Simulation summary

Formula; Symmetry; Case; Theory; Remark; Result
fcc Cu(111) with a thin AlN capping layer generated by melt-quench; -; 43×10¹⁴ atoms/cm² in the layer, 2-sample average, 89 Å² lateral cell; PBEsol + Boltzmann transport; "the same calculation in r2SCAN missed its lab check; a learned potential made the layer; a lower electronic state was found but not used"; "non-specularity 1 − p of electron scattering (0 if specular) 0.599; excess resistivity × film thickness per surface, thick-film limit 6.92 μΩ cm nm"
NiSi; Pnma; 0.2 at.% excess Ni; r2SCAN + transition-state theory with r2SCAN vibrations; "this method missed its lab check on diffusion in compounds; a lower path may exist"; "activation energy for net-transport (non-tracer) diffusion of whole formula units along the a axis at 300 °C 2.14 eV; log10 of the mass-transport (not tracer) diffusion coefficient of whole formula units in cm²/s at 100 °C along the a axis -32.6; log10 of the mass-transport (not tracer) diffusion coefficient of whole formula units in cm²/s at 300 °C along the a axis -22.6; log10 of the mass-transport (not tracer) diffusion coefficient of whole formula units in cm²/s at 400 °C along the a axis -19.8; pre-exponential factor of the net-transport (non-tracer) diffusion coefficient of whole formula units along the a axis 0.0002 cm²/s; ΔV* for diffusion of whole formula units ∥ a (net transport, not tracer) 0.97 atomic volumes"
CCF adsorbed on Ir(111); -; -; rev-vdW-DF2; -; "net QTAIM charge on the adsorbate -0.40 e; work function change upon adsorption at one adsorbate per 1.03 nm² -0.21 eV; highest harmonic wavenumber of the adsorbate 1416 cm^-1"
gas-phase reaction Pb(OiPr)4 → Pb(OH)(OiPr)3 + propene; -; -; ωB97M-V; not checked against measurements; "one-step activation enthalpy at 298 K 245.1 kJ mol⁻¹; activation Gibbs energy ΔG‡ at 298 K and 1 bar for a single step 239 kJ mol⁻¹; activation Gibbs energy ΔG‡ at 500 K and 1 bar for a single step 235 kJ mol⁻¹; activation Gibbs energy ΔG‡ at 700 K and 1 bar for a single step 231 kJ mol⁻¹; single-step entropy of the transition state relative to the reactants at 298 K and 1 bar 20 J/(mol K)"
monoclinic hafnium oxide; -; substitutional C impurity at the O site (C_O), charge +4, on the O site with 3 Hf at 2.04 to 2.14 Å, atom: C with 2 O at 1.31 to 1.33 Å and 2 Hf at 2.38 to 2.62 Å, part of the defect; r2SCAN; -; ground-state q_Bader(C) 1.15 e
baddeleyite (zirconia); -; H in an interstitial position (H_i), chemical potentials referenced to the elemental phases; HSE06; "a lower state may be missing; not checked against measurements"; "defect formation energy at mid-gap -0.16 eV; defect charge state q (EF at midgap) 1 e; defect formation energy at the valence band maximum (q = +1) -2.79 eV; defect formation energy at the valence band maximum (q = -1) 5.30 eV"
R-type MoS2 homobilayer with AbA BcB stacking; -; P⊥ = 1 GPa, sites bottom → top, anions uppercase; LDA; not checked against measurements; "interlayer spacing d (between the facing atomic planes) 2.786 Å; electrostatic potential of the top vacuum region relative to the bottom one -101.4 mV; interlayer shear mode frequency in the rigid-layer approximation 30.0 cm^-1; interlayer breathing frequency ωLB in the rigid-layer model 45.3 cm^-1; energy splitting of the two highest occupied bands at K 114 meV; average electrostatic potential at the top-layer atoms relative to the bottom-layer atoms -98.0 mV"
the gas-phase reaction Ti(OiPr)4 + SiH4 → TiH(OiPr)3 + SiH3(OiPr); -; -; transition-state theory on r2SCAN-D4//PBE0-D3(BJ); "not checked against measurements; the saddle lies below the separated products; a lower saddle may have been missed"; "log10 of the reaction frequency per molecule (s⁻¹) in 100 Pa of co-reactant at 200 °C -4.3; log10 of the reaction frequency per molecule (s⁻¹) in 100 Pa of co-reactant at 300 °C -3.2; log10 of the reaction frequency per molecule (s⁻¹) in 100 Pa of co-reactant at 400 °C -2.4"